{"formula": "Y6As5Bi", "sg": "C2/m, #12", "xc": "r2SCAN", "density of states N(E) averaged over approximately E_F ± 0.4 eV [states/eV per atom]": 0.104}
{"formula": "LaAu4Ga3", "sg": "P4/mmm", "xc": "N12", "density of states N(E) averaged over approximately E_F ± 0.4 eV [states/eV per atom]": 0.473}
{"formula": "ScTi2Ir9", "sg": "P4/mmm, #123", "case": "neutral Ti antisite on the Sc site, calculated in a cell of 48 atoms", "xc": "r²SCAN+rVV10", "density of states N(E) averaged over approximately E_F ± 0.4 eV [states/eV per atom]": 0.782}
{"formula": "TiCu2Al", "sg": "Fm-3m, #225", "case": "Cu-site Hf, 1 in every 16 substituted", "xc": "r²SCAN+D3(BJ)-ATM+SOC", "density of states N(E) averaged over approximately E_F ± 0.4 eV [states/eV per atom]": 0.502}
{"formula": "RuCo4Ni3", "sg": "Pmmm, #47", "xc": "LDA", "density of states N(E) averaged over approximately E_F ± 0.4 eV [states/eV per atom]": 1.554, "spin polarization around the Fermi energy [%]": -23.11, "maximum atom-resolved spin moment [μB]": 1.547}
{"formula": "LaRhAgGa2", "sg": "Cmme, #67", "case": "Ag-site Au, 1 in every 6 substituted", "xc": "r2SCAN", "density of states N(E) averaged over approximately E_F ± 0.4 eV [states/eV per atom]": 0.496}
{"formula": "NbMo2CrN4", "sg": "P3m1, #156", "case": "N-site O (next to 6 Mo), 1 in every 16 substituted", "xc": "r2SCAN", "density of states N(E) averaged over approximately E_F ± 0.4 eV [states/eV per atom]": 0.535}
{"formula": "Zr2FeAl3", "sg": "R-3m, #166", "case": "neutral vacancy on the Fe sublattice, calculated in a cell of 24 atoms", "xc": "HSE06", "density of states N(E) averaged over approximately E_F ± 0.4 eV [states/eV per atom]": 0.451, "spin polarization around the Fermi energy [%]": 16.23, "total spin moment m_s of the cell [μB]": 6.668, "maximum atom-resolved spin moment [μB]": 3.087}
{"formula": "Au4Ag7", "sg": "P-6m2, #187", "case": "Au-site Pt (11-fold site), 1 in every 16 substituted", "xc": "r²SCAN+D3(BJ)", "density of states N(E) averaged over approximately E_F ± 0.4 eV [states/eV per atom]": 0.271}
{"formula": "Ti3TaAl4", "sg": "C2/m, #12", "case": "neutral H interstitial defect, calculated in a cell of 32 atoms", "xc": "HISS", "density of states N(E) averaged over approximately E_F ± 0.4 eV [states/eV per atom]": 0.422}
{"formula": "TaNb2WTe8", "sg": "Imm2, #44", "xc": "r²SCAN+rVV10", "density of states N(E) averaged over approximately E_F ± 0.4 eV [states/eV per atom]": 0.599}
{"formula": "YRh6Si4", "sg": "P-6m2, #187", "case": "neutral vacancy on the Rh sublattice (4-fold site), calculated in a cell of 33 atoms", "xc": "r2SCAN", "density of states N(E) averaged over approximately E_F ± 0.4 eV [states/eV per atom]": 0.350}
{"formula": "La2Ir4AlSn3", "sg": "P-4m2, #115", "case": "Al-site Cd, 1 in every 4 substituted", "xc": "BEEF-vdW", "density of states N(E) averaged over approximately E_F ± 0.4 eV [states/eV per atom]": 0.621}
{"formula": "MgTaPd6", "sg": "P4/mmm, #123", "xc": "HISS", "density of states N(E) averaged over approximately E_F ± 0.4 eV [states/eV per atom]": 0.207}
{"formula": "Sn5Ge8C", "sg": "Cm, #8", "case": "neutral Ge antisite on the Sn site (site 1 of 5), calculated in a cell of 42 atoms", "xc": "PBEsol", "density of states N(E) averaged over approximately E_F ± 0.4 eV [states/eV per atom]": 0.132}
{"formula": "TiNb2C2", "sg": "C2/c", "case": "Ag substituting for Ti, 1 in 6", "xc": "BLYP", "density of states N(E) averaged over approximately E_F ± 0.4 eV [states/eV per atom]": 0.486}
{"formula": "Y4C2Te", "sg": "P21/m", "xc": "LDA", "density of states N(E) averaged over approximately E_F ± 0.4 eV [states/eV per atom]": 0.519}
{"formula": "SrAg2Zn", "sg": "R-3m, #166", "case": "neutral vacancy on the Zn sublattice, calculated in a cell of 32 atoms", "xc": "HSE06", "density of states N(E) averaged over approximately E_F ± 0.4 eV [states/eV per atom]": 0.380}
{"formula": "Ti2WC2", "sg": "R3m", "xc": "PBEsol", "density of states N(E) averaged over approximately E_F ± 0.4 eV [states/eV per atom]": 0.365}
{"formula": "Ba2IrO4", "sg": "I4/mmm, #139", "xc": "HSE12s", "density of states N(E) averaged over approximately E_F ± 0.4 eV [states/eV per atom]": 0.387}
{"formula": "B2 FeSi", "xc": "r²SCAN+SOC", "remark": "doubtful", "density of states N(E) averaged over approximately E_F ± 0.4 eV [states/eV per atom]": 0.497}
{"formula": "RhPtNiAl3", "sg": "P4mm, #99", "xc": "PBEsol", "density of states N(E) averaged over approximately E_F ± 0.4 eV [states/eV per atom]": 0.393, "Voigt–Reuss–Hill shear modulus [GPa]": 67.39, "modulus of elasticity (Hill average) [GPa]": 181.3, "single-crystal elastic constant C11 [GPa]": 250.1, "single-crystal elastic constant C12 [GPa]": 156.0, "single-crystal elastic constant C13 [GPa]": 179.0}
{"formula": "Ti9NbZn2", "sg": "P4/mmm, #123", "xc": "HSE06", "density of states N(E) averaged over approximately E_F ± 0.4 eV [states/eV per atom]": 0.857}
{"formula": "Ba4Ag2Ga", "sg": "R-3m, #166", "case": "Ag-site Pt, 1 in every 8 substituted", "xc": "r2SCAN", "density of states N(E) averaged over approximately E_F ± 0.4 eV [states/eV per atom]": 0.750}